Ge$_3$Si$_3$N$_8$ (space group R3, #146) (-0.5% biaxial strain in the (0001) plane) was studied in DFT (PBE), where its V/N equals 10.6 Å³/atom.